Calculated properties

r²SCAN run on hexagonal TiB₂ (space group P6/mmm, #191), Moᵢ diffusion finished: Bader charge of Mo (at the transition state) = 0.11 e, magnetic moment of Mo (at the transition state) = 0.0 μB, relaxation volume (at the transition state) = 25.8 Å³, shortest Mo-Ti distance (at the transition state) = 1.98 Å, shortest Mo-B distance (at the transition state) = 1.99 Å